Simulation summary

Q: What does rev-vdW-DF2//r2SCAN+rVV10 give for the reaction OH* + PhPO3H2 → C6H6O3P* + H2O (PhPO3H2 = phenylphosphonic acid) on a-SiO<sub>2</sub> (4.1 OH/nm²) (1.45 nm² cell) (remark: not checked against measurements; one patch of a glass that a learned potential made; the slab has a lower form)?
A: The energy of the adsorbed products relative to the separated reactants is -1.17 eV, the ΔE<sub>rxn</sub> (separated reactants → separated products) is -0.54 eV, the net reaction energy with reactants and products at infinite separation and the surface annealed is -0.80 eV and the desorption energy E<sub>des</sub> of the gas-phase product is 0.63 eV.

Task: estimate the DFT (r2SCAN) result for an O atom (bonded to 1 In, 1 Ga and 1 Zn at 1.85 to 2.22 Å) in amorphous phase of InGaZnO<sub>4</sub> (3 K/ps quench) (defect-free, quenched sample 5) (remark: such values missed their lab check; a learned potential made the glass).
Answer: ¹⁷O quadrupolar coupling constant C_Q 3.71 MHz and asymmetry η<sub>Q</sub> of the quadrupole coupling tensor 0.40